[r2SCAN+rVV10] cubic Si(110)/trigonal Rb2PtC2(10-10): work of separation = 0.46 J/m², shortest distance across = 3.53 Å, interface dipole = 3.04 eV
[r2SCAN+rVV10] hexagonal LaGa2(10-11)/β-WP2(111): work of separation = 2.32 J/m², shortest distance across = 2.29 Å, contact potential = -0.92 eV
[r2SCAN+rVV10] Cu(111) on NiGe(111) (MnP structure): work of separation = 2.70 J/m², work of adhesion (at most twice the metal's surface energy) = 2.70 J/m², contact angle = 63 degrees, spacing = 1.95 Å
[r2SCAN+rVV10] I4/mcm Mo5Si3(100) on Fm-3m TiC(100): work of separation = 3.11 J/m², shortest distance across = 2.12 Å, contact potential = -0.33 eV
[r2SCAN+rVV10] orthorhombic TiGe2(010)/orthorhombic GeS(100) (remark: this method failed a lab check: work of separation): work of separation = 0.58 J/m²
[r2SCAN+rVV10] Al(111) on a NiSi2(111) substrate (remark: this method failed its lab check): work of separation = 1.88 J/m², work of adhesion (at most twice the metal's surface energy) = 1.88 J/m², contact angle = 34 degrees
[r2SCAN+rVV10] tetragonal Ga2AsP(100) [zincblende (110)]/tetragonal AlGaAs2(100) [zincblende (110)]: work of separation = 2.03 J/m², shortest distance across = 2.38 Å, interface dipole = 0.11 eV
[r2SCAN+rVV10] cubic AlAs(110)/hexagonal K3P(10-10): work of separation = 0.48 J/m², shortest distance across = 2.46 Å, interface dipole = 2.46 eV
[r2SCAN+rVV10] Pm-3m TmIn3(111) on Fm-3m ZrO2(111) (remark: this method failed a lab check: work of separation): work of separation = 1.05 J/m²
[r2SCAN+rVV10] tetragonal BaWO4(101)/tetragonal ScPO4(100): work of separation = 0.66 J/m², shortest distance across = 2.07 Å, interface dipole = -2.86 eV
[r2SCAN+rVV10] hexagonal Ti(0001)/rhombohedral YOF(0001) (remark: this method failed a lab check: work of separation): work of separation = 0.92 J/m²
[r2SCAN+rVV10] Ag(001) on a ZrC(001) substrate: work of separation = 1.57 J/m², work of adhesion (at most twice the metal's surface energy) = 1.57 J/m², contact angle = 78 degrees, spacing = 2.43 Å
[r2SCAN+rVV10] Hf(0001) on a Ti-ended Ti2AlC(0001) substrate: work of separation = 4.28 J/m², work of adhesion (at most twice the metal's surface energy) = 4.28 J/m², contact angle = 12 degrees, spacing = 2.65 Å
[r2SCAN+rVV10] Fm-3m CaTe(100) on Cc Ga2S3(010): work of separation = 0.36 J/m², shortest distance across = 2.60 Å
[r2SCAN+rVV10] P63/mmc Ti2AlN(0001) on Pnma GdAlO3(110) (remark: this method failed a lab check: work of separation): work of separation = 2.37 J/m²
[r2SCAN+rVV10] wurtz-stannite AgCd2GaS4(100)/cubic SiC2N4(100): work of separation = 1.29 J/m², shortest distance across = 1.90 Å, interface dipole = -1.46 eV
[r2SCAN+rVV10] In(101) on TeO2(101) (paratellurite structure) (remark: this method failed its lab check): work of separation = 0.52 J/m², work of adhesion (at most twice the metal's surface energy) = 0.52 J/m², contact angle = 89 degrees
[r2SCAN+rVV10] Au(001) on Sr-ended SrMoO3(001) (cubic perovskite structure): work of separation = 1.46 J/m², work of adhesion (at most twice the metal's surface energy) = 1.46 J/m², contact angle = 87 degrees, spacing = 2.74 Å
[r2SCAN+rVV10] rhombohedral MgTiO3(10-14)/perovskite GdGaO3(100): work of separation = 2.17 J/m², shortest distance across = 1.97 Å, interface dipole = 0.43 eV
[r2SCAN+rVV10] cubic PbS(110)/zircon-type HfSiO4(100): work of separation = 0.93 J/m², shortest distance across = 2.29 Å, interface dipole = -0.98 eV
[r2SCAN+rVV10] trigonal PtSe2(0001)/cubic TmAu(111): work of separation = 2.74 J/m², shortest distance across = 2.68 Å, contact potential = 2.26 eV
[r2SCAN+rVV10] tetragonal NbTe4(100)/bcc Cr(100): work of separation = 1.56 J/m², shortest distance across = 2.61 Å, contact potential = 1.07 eV
[r2SCAN+rVV10] SiC(100) (F-43m)/pyrite-type RuSe2(100): work of separation = 3.24 J/m², shortest distance across = 1.93 Å, interface dipole = 1.59 eV
[r2SCAN+rVV10] P-3m1 ZrS2(0001) on Pnma SrCaGe(001): work of separation = 1.11 J/m², shortest distance across = 2.81 Å, interface dipole = 3.01 eV